Computed values

| Formula | Symmetry | System | expt. | Functional | Remark | Result |
|---|---|---|---|---|---|---|
| scheelite-type ScVO4 | I41/a | -1% biaxial strain in the (110) plane | - | r2SCAN+D3(BJ)-ATM | - | direction-averaged optical dielectric constant 5.569; isotropically averaged refractive index n(λ → ∞) 2.360 |
| K₂Au₂ICl₃ | Cm | - | - | r2SCAN | - | direction-averaged optical dielectric constant 2.746; isotropically averaged refractive index n(λ → ∞) 1.657 |
| SbAsO₄ | I4₁/a | - | - | PBEsol | - | direction-averaged optical dielectric constant 6.307; isotropically averaged refractive index n(λ → ∞) 2.511; double refraction (ne − no) -0.048 |
| SiO2 | P6322 | +3.38% shear strain between [11-20] and [1-100] | unstrained SiO2 (amorphous): electronic permittivity 2.13 | AK13 | doubtful: the cells may differ in a second way, such as a distortion that only some of them made, so their differences needn't come from the stated change | direction-averaged optical dielectric constant 2.022 |
| MgIn₂SnO₆ | R3 | - | - | r2SCAN+D3(BJ) | - | direction-averaged optical dielectric constant 4.016; isotropically averaged refractive index n(λ → ∞) 2.004; double refraction (ne − no) -0.050 |
| Zr₅Sn₃O₁₆ | P1 | - | - | PBEsol | - | direction-averaged optical dielectric constant 5.497; isotropically averaged refractive index n(λ → ∞) 2.345 |
| LiTaPtCd | F4̄3m | - | - | PBEsol | doubtful | direction-averaged optical dielectric constant 22.40; isotropically averaged refractive index n(λ → ∞) 4.733 |
| CaPdSb2O6 | R3 | on the lattice of CaPdBi2O6 | - | PBEsol | doubtful | direction-averaged optical dielectric constant 7.556; isotropically averaged refractive index n(λ → ∞) 2.749 |